First-principles data

Q: What does PET-OMat-S (machine-learned potential) give for C3 Pb1 Sn2 in #156?
A: The elastic constant C44 is 65.33 GPa, the Poisson's ratio (Hill average) is 0.210, the longitudinal speed of sound in a polycrystal is 5.185 km/s, the transverse speed of sound in a polycrystal is 3.140 km/s and the elastic Debye temperature is 399.9 K.

Task: estimate the GGA-PBE result for AlN in F-43m.
Answer: shear modulus (Hill average) 121.8 GPa, Young's modulus (Hill average) 300.6 GPa, energy relative to the wurtzite structure 20.80 meV/atom, Poisson's ratio (Hill average) 0.234 and Vickers hardness (empirical estimate) 18.39 GPa
Measurements on AlN (P63mc) find a shear modulus of 127 GPa (ceramic, hot pressed, 1% porosity) and a Poisson's ratio of 0.25 (ceramic, 298 K). Measurements on AlN (phase not stated) find a Young's modulus of 320 GPa (298 K, sintered engineering ceramic, bending). Measurements on AlN (wurtzite, P63mc) find a Knoop hardness of 1200 kgf/mm² (300 K).

Task: estimate the SCAN result for Bi1 Nb1 O6 Sr2 in #123.
Answer: density of states within about 0.2 eV of the Fermi level 0.129 states/eV per atom

Task: estimate the BLYP result for wurtzite gallium(III) antimonide in #186.
Answer: lowest optical phonon at the zone centre (negative if imaginary) 36.29 cm⁻¹

Task: estimate the r²SCAN result for magnesium monosulfide (MgS) in #225 (on the lattice of MgSe).
Answer: Poisson's ratio (Hill average) 0.178, longitudinal speed of sound in a polycrystal 6.105 km/s, transverse speed of sound in a polycrystal 3.819 km/s and elastic Debye temperature 458.4 K

Q: What does DFT-LDA give for O8 Pb1 Sn3 in #65 (remark: doubtful: it includes the strain energy of another functional's geometry)?
A: The formation energy is -1.7 eV per atom.

Task: estimate the r²SCAN result for huntite-type YGa3B4O12.
Answer: calculated band gap 5.4 eV

Q: What does GGA-PBEsol give for C1 Ge4 Sn5 in #160?
A: The volume is 26 Å³ per atom.

Task: estimate the vdW-DF-cx result for Au2 Bi1 O4 Sc1 in #164.
Answer: mean electron effective mass 0.51 electron masses

Task: estimate the GGA-PBEsol result for Ba1 Mn2 O6 Sn1 in #123 (at 6 GPa).
Answer: volume 11 Å³ per atom

Q: What does PET-OMAD-S (machine-learned potential) give for Ge5 S1 Te4 in #139 (remark: without LO-TO splitting)?
A: The highest zone-center phonon frequency is 182 cm⁻¹.

Task: estimate the GFN1-xTB (tight binding) result for Ge1 N8 Si5 in #6.
Answer: mean electron effective mass 0.88 electron masses